Crystal  Case  Method  Remark  Result
Cl-covered Si(001)-2×1  reaction H2(g) + Cl* → H* + HCl(g) (exchange with a surface group; the two bonds swap partners) at a surface Ge atom next to Si, 2.36 nm² cell  transition-state theory on rev-vdW-DF2//r2SCAN+rVV10  not checked against measurements; other bonds change too  log10 of the rate of crossing the barrier in s⁻¹ (from the gas at 1 Torr, per free site, 400 °C) -8.3; log10 of the rate of crossing the barrier in s⁻¹ (from the gas at 1 Torr, per free site, 600 °C) -5.5; log10 of the rate of crossing the barrier in s⁻¹ (from the gas at 1 Torr, per free site, 800 °C) -3.7; log10 of the rate of crossing the barrier in s⁻¹ (from the gas at 1 Torr, per free site, 1000 °C) -2.5
hydroxylated α-cristobalite SiO₂(101) surface with a single-silanol density of 4.9 OH/nm²  etch step (*O)3Si(OH) + SF4(g) → (*O)3SiF + SF3(OH)(g) (SF4 replacing OH), 1.63 nm² slab cell  transition-state theory on ωB97M-V//r2SCAN+rVV10  r2SCAN+rVV10 missed its lab check on barriers  log10 of the rate of crossing the barrier in s⁻¹ (from the gas at 1 Torr, per free site, 25 °C) -10.2; log10 of the rate of crossing the barrier in s⁻¹ (from the gas at 1 Torr, per free site, 250 °C) -5.7; log10 of the rate of crossing the barrier in s⁻¹ (from the gas at 1 Torr, per free site, 600 °C) -3.2; log10 of the rate constant of crossing the barrier in s⁻¹ (from the adsorbed state, 25 °C) -6.4; log10 of the rate constant of crossing the barrier in s⁻¹ (from the adsorbed state, 250 °C) 1.0; log10 of the rate constant of crossing the barrier in s⁻¹ (from the adsorbed state, 600 °C) 4.9
Cl-covered Si(001)-2×1, strained by −1.5% in its plane  reaction H2(g) + Cl* → H* + HCl(g) (exchange with a surface group; the two bonds swap partners) at a surface Si atom, 2.29 nm² cell  transition-state theory on HSE06-D3(BJ)//r2SCAN+rVV10  not checked against measurements  log10 of the rate of crossing the barrier in s⁻¹ (from the gas at 1 Torr, per free site, 400 °C) -11.0; log10 of the rate of crossing the barrier in s⁻¹ (from the gas at 1 Torr, per free site, 600 °C) -7.5; log10 of the rate of crossing the barrier in s⁻¹ (from the gas at 1 Torr, per free site, 800 °C) -5.3; log10 of the rate of crossing the barrier in s⁻¹ (from the gas at 1 Torr, per free site, 1000 °C) -3.7
bare InP(001)(2×4) mixed-dimer surface  reaction CBr4(g) → CBr3* + Br* (dissociative adsorption; CBr3 goes to the In atom and Br to the P atom) at the two atoms of one dimer (bare In and bare P), in-plane supercell area 2.77 nm²  transition-state theory on RPBE//r2SCAN+rVV10  r2SCAN+rVV10 missed its lab check on barriers  log10 of the rate of crossing the barrier in s⁻¹ (from the gas at 1 Torr, per free site, 400 °C) -2.5; log10 of the rate of crossing the barrier in s⁻¹ (from the gas at 1 Torr, per free site, 550 °C) -1.8; log10 of the rate of crossing the barrier in s⁻¹ (from the gas at 1 Torr, per free site, 700 °C) -1.2
2×1 reconstruction of the clean Ge(001) surface  reaction C2H4(g) → C2H4* (addition to dangling bonds; one C atom bonds to each site) at neighbouring atoms of two dimers in one row (bare Ge and bare Ge), in-plane supercell area 2.56 nm²  transition-state theory on rev-vdW-DF2//r2SCAN+rVV10  r2SCAN+rVV10 missed its lab check on barriers  log10 of the rate of crossing the barrier in s⁻¹ (from the gas at 1 Torr, per free site, 300 °C) 3.3; log10 of the rate of crossing the barrier in s⁻¹ (from the gas at 1 Torr, per free site, 400 °C) 3.1; log10 of the rate of crossing the barrier in s⁻¹ (from the gas at 1 Torr, per free site, 500 °C) 3.0; log10 of the rate constant of crossing the barrier in s⁻¹ (from the adsorbed state, 300 °C) 9.5; log10 of the rate constant of crossing the barrier in s⁻¹ (from the adsorbed state, 400 °C) 9.9; log10 of the rate constant of crossing the barrier in s⁻¹ (from the adsorbed state, 500 °C) 10.2
(0001) surface of β-Si₃N₄ terminated by NH₂ (6.0 nm⁻²) and NH (6.0 nm⁻²)  etch step (*N)2(*NH)Si(CH3) + H2O(g) → (*N)2Si(CH3)(OH)···*NH2 (H2O adding across the Si-N back bond (to *NH)), A_cell = 1.50 nm²  transition-state theory on HSE06-D3(BJ)//r2SCAN+rVV10 with a ωB97M-V cluster correction  r2SCAN+rVV10 missed its lab check on barriers  log10 of the rate of crossing the barrier in s⁻¹ (from the gas at 1 Torr, per free site, 25 °C) -28.0; log10 of the rate of crossing the barrier in s⁻¹ (from the gas at 1 Torr, per free site, 250 °C) -15.3; log10 of the rate of crossing the barrier in s⁻¹ (from the gas at 1 Torr, per free site, 600 °C) -8.5; log10 of the rate constant of crossing the barrier in s⁻¹ (from the adsorbed state, 25 °C) -24.4; log10 of the rate constant of crossing the barrier in s⁻¹ (from the adsorbed state, 250 °C) -8.8; log10 of the rate constant of crossing the barrier in s⁻¹ (from the adsorbed state, 600 °C) -0.4
monolayer WS2  etch step Cl2(g) → Cl (held as an anion, near the surface but with no covalent bond to it) + Cl (on 1 S) (Cl2 breaking its Cl-Cl bond), 1.39 nm² slab cell  transition-state theory on HSE06-D3(BJ)//r2SCAN+rVV10  not checked against measurements  log10 of the rate of crossing the barrier in s⁻¹ (from the gas at 1 Torr, per free site, 25 °C) -20.7; log10 of the rate of crossing the barrier in s⁻¹ (from the gas at 1 Torr, per free site, 250 °C) -10.6; log10 of the rate of crossing the barrier in s⁻¹ (from the gas at 1 Torr, per free site, 600 °C) -5.2; log10 of the rate constant of crossing the barrier in s⁻¹ (from the adsorbed state, 25 °C) -15.6; log10 of the rate constant of crossing the barrier in s⁻¹ (from the adsorbed state, 250 °C) -3.6; log10 of the rate constant of crossing the barrier in s⁻¹ (from the adsorbed state, 600 °C) 2.7
fluorinated α-Al2O3(0001), with 15.3 F per nm²  ligand transfer F* + HCl → Cl* + HF, which hands Cl to a top Al atom (originally bonded to 3 O and 3 F), 1.37 nm² cell  transition-state theory on ωB97M-V//r2SCAN+rVV10  r2SCAN+rVV10 missed its lab check on barriers; a lower path may exist  log10 of the rate of crossing the barrier in s⁻¹ (from the gas at 1 Torr, per free site, 150 °C) -36.8; log10 of the rate of crossing the barrier in s⁻¹ (from the gas at 1 Torr, per free site, 250 °C) -29.2; log10 of the rate of crossing the barrier in s⁻¹ (from the gas at 1 Torr, per free site, 350 °C) -24.1; log10 of the rate constant of crossing the barrier in s⁻¹ (from the adsorbed state, 150 °C) -29.4
4H-SiC(0001) with single-bilayer steps and hydrogen passivation everywhere but the reaction site  reaction SiCl3CH3(g) → SiCl2CH3* + Cl* (dissociative adsorption) at two neighbouring atoms of a step's edge (bare C and bare C), in-plane supercell area 2.62 nm²  transition-state theory on HSE06-D3(BJ)//r2SCAN+rVV10  r2SCAN+rVV10 missed its lab check on barriers; a spin crossing wasn't calculated; the saddle may be that of another motion  log10 of the rate of crossing the barrier in s⁻¹ (from the gas at 1 Torr, per free site, 1100 °C) -2.4; log10 of the rate of crossing the barrier in s⁻¹ (from the gas at 1 Torr, per free site, 1350 °C) -1.9; log10 of the rate of crossing the barrier in s⁻¹ (from the gas at 1 Torr, per free site, 1600 °C) -1.5; log10 of the rate constant of crossing the barrier in s⁻¹ (from the adsorbed state, 1100 °C) 6.4; log10 of the rate constant of crossing the barrier in s⁻¹ (from the adsorbed state, 1350 °C) 7.1; log10 of the rate constant of crossing the barrier in s⁻¹ (from the adsorbed state, 1600 °C) 7.6
clean Si(001)-(2×1) with one Sb atom in the nearest equivalent top-layer site not bonded to the reaction site  reaction Si2H6(g) → Si2H5* + H* (dissociative adsorption) at the two atoms of one dimer (bare Si and bare Si), in-plane supercell area 2.36 nm²  transition-state theory on rev-vdW-DF2//r2SCAN+rVV10  r2SCAN+rVV10 missed its lab check on barriers  log10 of the rate of crossing the barrier in s⁻¹ (from the gas at 1 Torr, per free site, 400 °C) 3.1; log10 of the rate of crossing the barrier in s⁻¹ (from the gas at 1 Torr, per free site, 600 °C) 2.7; log10 of the rate of crossing the barrier in s⁻¹ (from the gas at 1 Torr, per free site, 800 °C) 2.5; log10 of the rate of crossing the barrier in s⁻¹ (from the gas at 1 Torr, per free site, 1000 °C) 2.3; log10 of the rate constant of crossing the barrier in s⁻¹ (from the adsorbed state, 400 °C) 9.9; log10 of the rate constant of crossing the barrier in s⁻¹ (from the adsorbed state, 600 °C) 10.2
bare Si(001)-2×1 surface with one Ga atom buried just below the reaction site  reaction SiH3CH3(g) → SiH2CH3* + H* (dissociative adsorption) at the two atoms of one dimer (bare Si and bare Si), in-plane supercell area 2.36 nm²  transition-state theory on RPBE//r2SCAN+rVV10  r2SCAN+rVV10 missed its lab check on barriers  log10 of the rate of crossing the barrier in s⁻¹ (from the gas at 1 Torr, per free site, 400 °C) -1.3; log10 of the rate of crossing the barrier in s⁻¹ (from the gas at 1 Torr, per free site, 600 °C) -0.5; log10 of the rate of crossing the barrier in s⁻¹ (from the gas at 1 Torr, per free site, 800 °C) 0.0; log10 of the rate of crossing the barrier in s⁻¹ (from the gas at 1 Torr, per free site, 1000 °C) 0.3
pristine monoclinic ZrO₂(1̄11)  ligand transfer O* + SO2Cl2 → O-SO2Cl* + Cl*, which hands Cl to a top Zr atom (originally bonded to 6 O), 1.33 nm² slab cell  transition-state theory on r2SCAN+rVV10  not checked against measurements  log10 of the rate of crossing the barrier in s⁻¹ (from the gas at 1 Torr, per free site, 150 °C) 4.3; log10 of the rate of crossing the barrier in s⁻¹ (from the gas at 1 Torr, per free site, 250 °C) 3.6; log10 of the rate of crossing the barrier in s⁻¹ (from the gas at 1 Torr, per free site, 350 °C) 3.1; log10 of the rate constant of crossing the barrier in s⁻¹ (from the adsorbed state, 150 °C) 5.8; log10 of the rate constant of crossing the barrier in s⁻¹ (from the adsorbed state, 250 °C) 7.1; log10 of the rate constant of crossing the barrier in s⁻¹ (from the adsorbed state, 350 °C) 8.0